1. Cu2AgAl3S6 (C2): SevenNet-l3i5 (machine-learned potential) G$_{VRH}$ 26.08 GPa, Hill Young's modulus E$_H$ 70.17 GPa, Γ-point frequency of the computational cell's topmost phonon branch 427.9 cm⁻¹, mixing energy relative to CuAlS$_2$ and AgAlS$_2$ in the P$\bar{4}$m2 structure 13.18 meV per atom, Poisson's ratio (Voigt–Reuss–Hill average) 0.345, longitudinal sound speed in the polycrystalline material 5.551 km s⁻¹
2. tetragonal Fe$_2$PtPd (P4/mmm, #123): HSE06 average volume per atom 14.1 Å³/atom
3. trigonal VMn$_3$Ge$_2$C$_2$ (P3m1, #156): PBEsol DOS within ~0.2 eV of E$_F$ 0.614 states/eV per atom, spin polarization around the Fermi energy -18.33 %, largest single-site spin moment (m$_{max}$) 1.718 μ_B
4. marcasite iron disulfide (Pnnm, #58), -0.75% biaxial strain in the (001) plane: PET-OMat-S (machine-learned potential) energy relative to the unstrained structure 1.710 meV per atom, average of the two in-plane principal stresses (tension taken as positive) -2.753 GPa
5. cubic NbNiGe (F$\bar{4}$3m, #216): PBEsol average volume per atom 15.3 Å³/atom
6. orthorhombic Nb$_2$Ni$_2$SiGe (Imma, #74): MACE-MPA-0 (machine-learned potential) average volume per atom 14.2 Å³/atom
7. hexagonal Ti$_6$AgTe$_2$ (P$\bar{6}$2m, #189): PBEsol (remark: doubtful: the average over energy may be far from the value at the Fermi level itself, and can even change the other way) DOS within ~0.2 eV of E$_F$ 0.835 states/eV per atom
8. L12 TiIr$_3$ (Pm$\bar{3}$m, #221): r²SCAN lowest zone-centre optic mode frequency (negative when imaginary) 129.7 cm⁻¹, EPC constant λ 0.436, mean free path of electrons at 300 K 7.532 nm